Computed values

transition-state theory on ωB97M-V//r2SCAN+rVV10 (no better than guessing on published processes) predicts that the initial uptake of Si2Cl6 after the inhibitor (dimethylamino)trimethylsilane (100 Pa; a full layer wherever it stays) on Si(100)-(2×1), with one H on each dimer atom versus methylated amorphous SiO2 (a model of SiOCH), with 2.8 Si-CH3 and 1.4 OH per nm² (10 Pa precursor partial pressure) (remark: r2SCAN+rVV10 missed its lab check on sticking probabilities; first steps on ideal surfaces, not a film's selectivity; one patch of a glass that a learned potential made; the limits are for a further step that takes 1 s or no time; the slab may have a lower form; this approach missed its lab check on selectivity; uptake on SiOCH may be too low) has a lower limit of the log10 uptake rate ratio (H-terminated Si/SiOCH) at 250 °C of -5.1, a lower limit of the log10 uptake rate ratio (H-terminated Si/SiOCH) at 400 °C of -3.7, a lower limit of the log10 uptake rate ratio (H-terminated Si/SiOCH) at 550 °C of -2.9, an upper limit on the base-10 logarithm of the ratio of precursor uptake rates on hydrogen-passivated silicon versus SiOCH at 250 °C of -1.8, an upper limit on the base-10 logarithm of the ratio of precursor uptake rates on hydrogen-passivated silicon versus SiOCH at 400 °C of -1.1 and an upper limit on the base-10 logarithm of the ratio of precursor uptake rates on hydrogen-passivated silicon versus SiOCH at 550 °C of -0.7.